We ran r²SCAN+U and HSE06 on MgV5O10 (P1) and found that its strongest IR peak position is 548 1/cm, its intensity of the strongest IR band is 3117 km/mol, its sum of IR intensities is 18471 km/mol and its max. polar LO freq. is 841 1/cm.
We ran r²SCAN + spin-orbit coupling on n-type conduction in 3R-tantalum carbosulfide (remark: The undoped crystal's own electrons and holes change the coefficient by 10 μV/K or more up to 10²¹ per cm³ at 300 K, up to 10²¹ at 600 K and up to 10²¹ at 900 K, and the second set's often at heavier doping and lower temperature too. Those values hang on the overlap, and on giving electrons and holes the same relaxation time. r2SCAN can close a real gap) and found that its S at carrier concentration 1e+18 cm⁻³ and T = 300 K is -11 uV/K, its S at carrier concentration 1e+19 cm⁻³ and T = 300 K is -11 uV/K, its S at carrier concentration 1e+20 cm⁻³ and T = 300 K is -11 uV/K and its S at carrier concentration 1e+21 cm⁻³ and T = 300 K is -8 uV/K.
When indium gallium zinc oxide (R3m) (absolute temperature 600 K) is calculated with r2SCAN, the median MFP of heat-carrying phonons is 50 nm, the median speed of heat-carrying phonons is 3.1 km/s and the median heat-carrier lifetime is 16 ps.
We ran r2SCAN on FeGeS (P2₁/c) (remark: without LO-TO splitting) and found that its highest optical phonon frequency at Γ is 419 1/cm.
When BMgO₃Rb (P2₁3) is calculated with r2SCAN (remark: signs depend on the cell's orientation), the electronic contribution to the electro-optic coefficient r41 is -0.18 pm/V.
We ran r2SCAN on O₂₄P₆SrZr₄ (R3̄) and found that its Sr-projected ⟨ω_ph⟩ is 98 1/cm, its Zr-projected ⟨ω_ph⟩ is 234 1/cm, its P-projected ⟨ω_ph⟩ is 654 1/cm and its O-projected ⟨ω_ph⟩ is 500 1/cm.
We ran HSE06 on cesium persulfate (P2₁/c) and found that its high-frequency dielectric constant is 2.30, its n is 1.52, its birefringence Δn is 0.079, its sub-bandgap reflectance is 0.042 and its electronic polarizability is 15.9 Å³ per formula unit.
When simmonsite AlF₆LiNa₂ is calculated with r2SCAN, the per-axis rms displacement of Na atoms from equilibrium at 298 K is 0.122 Å, the per-axis rms displacement of Li atoms from equilibrium at 298 K is 0.120 Å, the per-axis rms displacement of Al atoms from equilibrium at 298 K is 0.079 Å and the per-axis rms displacement of F atoms from equilibrium at 298 K is 0.107 Å.
We ran r²SCAN + spin-orbit coupling on n-type conduction in Bi₂ErIO₄ (P4/mmm) and found that its S at carrier concentration 1e+18 cm⁻³ and T = 900 K is -475 uV/K, its S at carrier concentration 1e+19 cm⁻³ and T = 900 K is -280 uV/K and its S at carrier concentration 1e+20 cm⁻³ and T = 900 K is -112 uV/K.
We ran r2SCAN on FePtSn₂Ta₂ (I4̄2d) and found that its high-frequency dielectric constant is 19.4, its vibrational part of the static dielectric constant is 11.6, its n is 4.40, its birefringence Δn is 0.032, its sub-bandgap reflectance is 0.397 and its electronic polarizability is 23.1 Å³ per formula unit.
When SrLaAuTeSe2 (Cmcm) is calculated with r²SCAN+rVV10 and r²SCAN, the Fröhlich coupling constant α for electrons is 1.63, the electron polaron binding energy is 33 meV, the polaron-renormalized electron effective mass is 0.91 m_e, the hole–LO-phonon Fröhlich coupling α_h is 1.79, the stabilisation energy of the hole polaron is 36 meV and the polaronic hole mass is 0.95 m_e.
When AsInS₄ (I4̄) is calculated with r²SCAN+rVV10, the hull distance is 84 meV per atom, the E_coh per atom is 3.31 eV atom⁻¹ and the theoretical density is 3.48 g/cc.